Computed values

We ran DFT-r2SCAN on a neutral H vacancy in KBaCoH6 (F-43m) (36-atom cell) and found that its net spin moment of the cell is 1 μB and its largest spin moment on one atom is 0.597 μB.
When Cl_B (site 1 of 2) in Ta3AlB8 (P6/mmm, hexagonal) (doped with 4.17% chlorine) is calculated with v2-sregTM, the density of states within about 0.4 eV of the Fermi level is 0.210 states/eV per atom.
We ran DFT (LDA) on a (1 0 0)-oriented surface of LaCuIrGe2 (I-4m2, tetragonal) (thickness t = 6.3 Å) and found that its density of states within about 0.2 eV of the Fermi level is 0.524 states/eV per atom.
We ran DFT-r2SCAN on Cu_Fe in KFeAs (P4/nmm, tetragonal) (site fraction 1/8) (remark: doubtful) and found that its net spin moment of the cell is 16.43 μB and its largest spin moment on one atom is 2.513 μB.
When AuAlSe2 (I-42d, tetragonal) is calculated with SCAN, the volume is 23.9 Å³ per atom.
When Al substituting for Si (site 1 of 6) in Si3C2Ge (P1) (1 in 12) is calculated with DFT-r2SCAN, the substitution energy is -0.44 eV.
When neutral V_Ti (next to 8 Ti) in Ti5Nb2Au (I4/mmm, tetragonal) (pure-element reservoirs, 32-atom supercell) is calculated with PET-OMAD-S (machine-learned potential), the formation energy is 1.29 eV.
We ran PET-MAD-S 1.6 (machine-learned potential) on Cu4Zn2Sn2SeS3Te4 (Cm, monoclinic) and found that its formation energy is -0.39 eV per atom.
We ran rigid-ion Morse (force field) on a (0 1 0)-oriented surface of strontium zirconium trioxide (C2/c, monoclinic) (thickness t = 10.0 Å) and found that its surface energy is 1.41 J/m².
When a nanosheet of TiSnPt2Se8 (Cm, monoclinic) (1L) is calculated with rVV10, the formation energy is -0.40 eV per atom.
When Pd_Nb in NbAu2 (P6/mmm, hexagonal) (site fraction 1/9) is calculated with r²SCAN+rVV10 (remark: doubtful), the substitution energy is 0.93 eV.
When a (11-20)-oriented surface of Zr4ZnGaC2 (P-6m2, hexagonal) (thickness t = 4.9 Å) is calculated with DFT (LDA), the work function is 3.56 eV.
When WMoTe4 (Pmn2_1, orthorhombic) is calculated with r²SCAN+D3(BJ), the lattice constant a is 3.495 Å, the lattice constant b is 6.293 Å, the lattice constant c is 14.16 Å, the density is 8.428 g/cm³, the mean distance to the nearest neighbour is 2.738 Å and the mean spacing of the layers is 7.078 Å.
When the (100) surface of Ca2Ir2In (P4/mbm) (6.9 Å film) is calculated with DFT-HSE06, the work function is 2.86 eV.
We ran PET-OMat-S+D3(BJ) (machine-learned potential) on P substituting for Te (next to 2 Cd and 2 Zn) in Cd3Zn2SeTe4 (F222) (1 in 12) and found that its substitution energy is 0.87 eV.
When Y3Pd2Al (P4/mmm, tetragonal) is calculated with DFT-PBEsol, the volume is 21.5 Å³ per atom.
We ran DFT-PBEsol on Mg_Zn in YSc2Zn (P4/mmm, tetragonal) (site fraction 1/8) and found that its density of states within about 0.4 eV of the Fermi level is 1.281 states/eV per atom.
We ran HISS on a (0 0 1)-oriented surface of YZn2Ge2 (Cmcm, orthorhombic) (thickness t = 7.9 Å) and found that its work function is 4.01 eV.
When neutral Mo_V (site 1 of 2) in V2TiMoS8 (Pmm2, orthorhombic) (calculated in a cell of 24 atoms) is calculated with HSE06+D3(BJ), the density of states within about 0.4 eV of the Fermi level is 0.125 states/eV per atom, the spin polarisation near the Fermi level is -6.37 %, the net spin moment of the cell is 4.533 μB and the largest spin moment on one atom is 1.168 μB.
When neutral V_O (site 1 of 3) in BaGeAs2O8 (C2/m, monoclinic) (pure-element reservoirs, 36-atom supercell) is calculated with MACE-MPA-0 (machine-learned potential), the formation energy is 2.06 eV.
When neutral V_Al (site 2 of 2) in In2Al3Sb5 (I-4m2, tetragonal) (pure-element reservoirs, 30-atom supercell) is calculated with MACE-MPA-0 (machine-learned potential), the formation energy is 1.47 eV.
When neutral Sn_i in Cs2SnZn2Te4 (P-1, triclinic) (pure-element reservoirs, 27-atom supercell) is calculated with PET-OMAD-S (machine-learned potential), the formation energy is 1.68 eV.
We ran optPBE-vdW on Ti6Ga2C (Fm-3m) and found that its density of states within about 0.4 eV of the Fermi level is 1.084 states/eV per atom and its largest spin moment on one atom is 0.232 μB.
When Y_Bi in rhombohedral BiAlO3 (site fraction 1/8) is calculated with r²SCANh, the computed widest gap near the Fermi level is 4.217 eV and the computed gap between filled and empty levels is 4.217 eV.